r²SCAN+rVV10 gives the reaction Si3H8(g) → SiH(SiH3)2* + H* (dissociative adsorption; SiH(SiH3)2 goes to the Ge atom and H to the Si atom) at the two atoms of one dimer (bare Si and bare Ge) on bare Si(001)-2×1 surface (cell cross-section 2.36 nm² parallel to the surface) a Si-Ge distance at the transition state (a bond that the reaction forms) of 2.92 Å, a H-Si distance at the transition state (a bond that the reaction forms) of 1.63 Å, a Si-H distance at the transition state (a bond that the reaction breaks) of 1.71 Å and a lower bound on the transition state's imaginary frequency of 98 cm-1.
r²SCAN+rVV10 predicts that the reaction SiH3Cl(g) → SiH3* + Cl* (dissociative adsorption) at two bonded surface atoms (bare Ge and bare Ge) on otherwise H-covered Ge(110) (1.36 nm² cell) has a Si-Ge distance at the transition state (a bond that the reaction forms) of 2.80 Å, a Cl-Ge distance at the transition state (a bond that the reaction forms) of 2.44 Å, a Si-Cl distance at the transition state (a bond that the reaction breaks) of 2.33 Å and a lower bound on the transition state's imaginary frequency of 193 cm-1.